tetragonal HfPt2Ni (P4/mmm, #123) / GAM / lowest zone-centre optic mode frequency (negative when imaginary) 121.9 cm⁻¹
orthorhombic In4GaAsSb4 (Imm2, #44), -1.2% biaxial strain in the (001) plane / r2SCAN / lowest zone-centre optic mode frequency (negative when imaginary) 35.11 cm⁻¹
CuAlSnSe4 (I-4), -2% biaxial strain in the (001) plane / PBEsol / lowest zone-centre optic mode frequency (negative when imaginary) 64.09 cm⁻¹
Cu5Bi (C2/m) / PET-MAD-S 1.6 (machine-learned potential) / lowest zone-centre optic mode frequency (negative when imaginary) -32.23 cm⁻¹
NaCd2AlSe4 (I-4), at 2 GPa / PBEsol / lowest zone-centre optic mode frequency (negative when imaginary) 34.21 cm⁻¹ / ε∞ (isotropic average) 5.980 / directionally averaged long-wavelength refractive index 2.445 / birefringence n∥ − n⊥ relative to the optic axis -0.019
cubic Ba2ZnSeO6 (Fm-3m, #225), +2.4% biaxial strain in the (001) plane / r2SCAN / lowest zone-centre optic mode frequency (negative when imaginary) 63.76 cm⁻¹
chalcopyrite zinc germanium diphosphide (I-42d, #122), -1% biaxial strain in the (110) plane / HSEsol+SOC / lowest zone-centre optic mode frequency (negative when imaginary) 98.22 cm⁻¹
trigonal Ru2Al7 (P-31m, #162) / PET-OMat-S (machine-learned potential) / lowest zone-centre optic mode frequency (negative when imaginary) 134.2 cm⁻¹
monoclinic Y2AgF8 (C2/m, #12) / r2SCAN / lowest zone-centre optic mode frequency (negative when imaginary) 61.36 cm⁻¹
Ni3Si (Pm-3m), +4.5% shear strain between [110] and [001] / HSE12s / lowest zone-centre optic mode frequency (negative when imaginary) 176.9 cm⁻¹
rhombohedral vanadium(IV) sulfide (R-3m, #166) / rVV10 / lowest zone-centre optic mode frequency (negative when imaginary) 183.7 cm⁻¹
trigonal SrCa2Te3 (P-3m1, #164) / GAM / lowest zone-centre optic mode frequency (negative when imaginary) 57.60 cm⁻¹ / ε∞ (isotropic average) 6.107 / directionally averaged long-wavelength refractive index 2.471 / birefringence n∥ − n⊥ relative to the optic axis 0.003